First-principles data

Within r2SCAN, the (001) Sn2MoO6 surface (space group P4_2/mnm, tetragonal) is found to have a valence band maximum below the vacuum level of 4.03 eV.